With r2SCAN ΔSCF on r2SCAN+rVV10 geometries, we obtain for a Zn atom (bonded to 2 C, and to 4 Mo of the surface) of intact adsorbed ZnMe2 on uncovered (110) face of molybdenum (surface coverage 0.89 nm⁻²) (remark: its lab check passed, but had no case like this; its calibration, in a metal, may not carry over; at best metastable, as a reacted form is lower) a BE(Zn 2p3/2) relative to the Fermi edge with single-line experimental calibration of 1021.21 eV.
Calculations on a shorted capacitor of wurtzite Al0.86B0.14N (0001) between Rh(111) electrodes (8 cation planes thick, ordered alloy with zigzag chains of the rarer cation, fcc Rh strained to fit the film, abrupt single-domain model) with r2SCAN+rVV10 (remark: not checked against measurements) yield a normalized out-of-plane polarization P/P_bulk in the middle of the film of 98 %.
Calculations on the Pt–S complex (Pt_Si–S_Si) in diamond cubic elemental silicon (M_tot = 0 μ_B at q = +2, M_tot = 1 μ_B at q = +1) with r2SCAN meta-GGA (remark: such values missed their lab check) yield a structural relaxation energy of the q = +2 state from the atomic positions of the q = +1 state of 0.09 eV, a Huang–Rhys factor for lattice relaxation after the charge-state change +1 → +2, evaluated in charge state +2 of 4.4, an energy of the effective phonon mode at charge +2, 1D configuration coordinate for the +2/+1 transition of 22 meV, a structural relaxation energy of the q = +1 state from the atomic positions of the q = +2 state of 0.08 eV, a Huang–Rhys factor for lattice relaxation after the charge-state change +2 → +1, evaluated in charge state +1 of 3.6 and an energy of the effective phonon mode at charge +1, 1D configuration coordinate for the +2/+1 transition of 21 meV.
Calculations on a Se-for-N substitution in β-trisilicon tetranitride in P63/m (charge -2, spin 1/2, on the N site with 3 Si at a mean 1.74 Å, about C1 symmetry, nucleus: Si with 3 N at 1.78 to 1.85 Å and 1 Si at 2.45 Å, 3.03 Å from the atom with the most spin) with HSE06 hybrid DFT (remark: this charge is never the stable one; the isotropic part lacks core polarization) yield an isotropic HFCC of ²⁹Si of 20.1 MHz and an anisotropic part b of the silicon-29 hyperfine interaction (where A∥ = a + 2b) of -8.99 MHz.
Calculations on MgZnO2 (Pmc21) with Al replacing 12.5% of the Mg atoms, i.e. 2.6×10²¹ Al atoms per cm³ (chemically ordered alloy, periodic neutral impurities, r2SCAN lattice of the undoped host, spin-orbit coupling neglected) with TASK on r2SCAN geometries (remark: the same calculation in HSE06 missed its lab check) yield an electron optical effective mass along a from the rigid bands of the pristine host at equal carrier density of 0.585 m₀, a Drude optical mass parallel to b for the undoped host bands rigidly filled with the same number of conduction electrons of 0.621 m₀ and an optical effective mass along the c axis (undoped host, rigid bands, same electron concentration) of 0.593 m₀.
Calculations on a Pt-for-Si substitution in ZrSiO4 (zirconium(IV) silicate) in I41/amd with HSE06 hybrid DFT (remark: spin-orbit coupling matters here, and is left out; less sure for a partly filled d or f shell; the host's gap may be too narrow) yield a double acceptor level (2-/-) above E_v of 3.90 eV and a double acceptor level (2-/-) below E_c of 2.56 eV.
Calculations on a free-standing (100) slab of antipolar orthorhombic (Pbca) Hf0.5Zr0.5O2 with 6 cation layers (indexing cell: 10.0 × 5.2 × 5.1 Å, cation order: alternating Hf/Zr planes, NH3 coverage: 1 per 27 Å² cell on each face) with r2SCAN+rVV10 (remark: not checked against measurements; the bare film is only metastable; sensitive to the arrangement of H) yield an ionization energy shift with respect to the bare film (referenced to the bulk band edge, average of both faces) of -2.06 eV.
Calculations on the band of the C-O stretch of CO bonded to W (the higher in wavenumber of 2 such; one mode per cell) at the reacting site after the step W(CO)6 → W(CO)5* + CO* on uncovered (0001) face of ruthenium (cell area 1.0 nm²) with DFT (PBEsol) (remark: not checked against measurements; the product may have lower forms) yield an absolute IR intensity A per cell (E-field perpendicular to the surface) of 660 km/mol.
Calculations on the C interstitial in ordered In0.5Al0.5P in P-4m2 with DD-RSH-CAM (remark: a lower state may be missing; a charge may not be stable; this method missed its lab check) yield a highest stable charge state of 2 e and a lower limit of the stable charge states of -2 e.
Calculations on a Mn-for-C substitution in zinc-blende carborundum (charge state +1, 2 unpaired electrons, off-site Mn resembling a vacancy-interstitial pair) with PBEsol (partly with r2SCAN force constants) + T-matrix (remark: not checked against measurements; the defect's scattering is probably a little low; a charged defect's resonance can depend on the cell's size; leaves out scattering by the defect's spin or reorientation; from a small supercell, whose images affect the defect strongly) yield a frequency of the lowest phonon-scattering resonance, sharp or broad, determined from scattering phase shifts of 3.5 THz.
Calculations on an ordered alloy with B substituting for 1 of 2 Al atoms in AlN (aluminium nitride) in P63mc (wurtzite, neutral AlBN2 cell (Cm), whole (0001) planes of B, shear on the (10-10) plane in the [-12-10] direction, other stresses relaxed) with r2SCAN meta-GGA (remark: the cell distorts with no load, and only one orientation of that was followed; B has broken a bond, so the cell is no longer wurtzite) yield a shear-induced dilatation at 1.4% shear strain of 0.2 %, a shear-induced dilatation at 3.5% shear strain of 0.3 %, a shear-induced dilatation at 7% shear strain of 0.5 %, a shear-induced dilatation at 10.5% shear strain of 0.4 %, a shear-induced dilatation at 12.2% shear strain of 0.3 % and a shear-induced dilatation at 14% shear strain of 0.1 %.
With RPBE//r2SCAN+rVV10, we obtain for a neutral In atom on Ge's site in Cl-terminated Ge(110) (1.36 nm² surface cell) (remark: r2SCAN+rVV10 missed its lab check; includes the strain of a crowded layer) an energy change on moving the atom from the sixth layer to the top layer of -0.52 eV, an E_seg (layer 6 → layer 2), negative if favorable of -0.12 eV, a segregation energy from the 6th to the 3rd atomic layer, negative if favorable of -0.08 eV, a segregation energy from layer 6 to layer 4, negative if favorable of -0.06 eV and a segregation energy from the sixth atomic layer to the top atomic layer, with that site's Cl released to the gas as ½ Cl2 (negative if favourable) of 0.28 eV.
With r2SCAN meta-GGA, we obtain for an O atom (bonded to 1 In and 2 Ga at 1.84 to 2.13 Å) in amorphous In-Ga-O with In:Ga = 1:2 (non-defective cell, melt-quench realization 5) (remark: such values missed their lab check; a learned potential made the glass) an oxygen-17 quadrupolar coupling C_Q of 5.42 MHz and a η (EFG) of 0.13.
Calculations on Hf substituting for one Ti atom at a depth of 0.4 Å in Si/Ti-terminated TiSi(210) (b < c < a setting) with rev-vdW-DF2 yield a height of Hf relative to the top atomic plane of the clean surface of -0.29 Å, a Hf offset from the lattice site of 0.13 Å, a nearest-neighbor Hf–Si distance of 2.59 Å, a nearest-neighbor Hf–Ti distance of 3.12 Å, a net Bader charge of Hf of 1.17 e and a maximum displacement of the host atoms of 0.10 Å.
Calculations on a single Ni adatom at a square-microfacet (A-type) step on the Au(111) surface with transition-state theory on RPBE with r2SCAN+rVV10's prefactor (remark: the same calculation in r2SCAN+rVV10 missed its lab check on barriers) yield a terrace diffusion hop rate per path at 25 °C of 3.1e+09 s⁻¹, a terrace diffusion hop rate per path at 100 °C of 1.1e+10 s⁻¹ and a terrace diffusion hop rate per path at 250 °C of 4.7e+10 s⁻¹.
Calculations on γ-InSe:P (R3m) with 6.25% of Se replaced by P (1.1 × 10^21 cm^-3) (bulk, supercell with neutral dopants, site next to 3 In in the lower (−z) half-layer, fixed undoped r2SCAN+rVV10 lattice, Wyckoff site symmetry 3m, spin-orbit coupling omitted) with TASK on r2SCAN+rVV10 geometries (remark: not checked against measurements; another form is close in energy, and other methods may prefer it) yield a free holes per dopant of 1.